Calculated properties

At the r²SCAN on HSE06 geometries level, V_O–V_Sn in tetragonal rutile stannic oxide (charge -1, spin 1/2, about C1 symmetry, nucleus: Sn with 6 O at 2.06 to 2.09 Å, 3.58 Å from the atom with the most spin) (remark: the isotropic part lacks core polarization) shows an isotropic ¹¹⁹Sn hyperfine coupling constant A_iso of 34.1 MHz and an anisotropic part (A∥ − a)/2 of the ¹¹⁹Sn hyperfine interaction of -0.99 MHz.